Calculated properties

When the reaction Ta-N + HBr → Ta-Br + H-N of one molecule with one Ta-N bond in amorphous-phase Ta3N5 (product state at one 2.06 Å bond chosen for a low-energy transition state, attacked Ta bonded to 6 N, leaving N bonded to 3 Ta at 103° and 119° to that bond) is calculated with r²SCAN+rVV10 (remark: a learned potential made the glass; other bonds change too; the molecule falls apart with no barrier; the attacked bond doesn't fully break), the Bader charge of the attacked Ta is 2.58 e, the Bader charge of the leaving N is -1.46 e, the Bader charge of the molecule's Br is -0.58 e and the Bader charge of the transferred H is 0.41 e.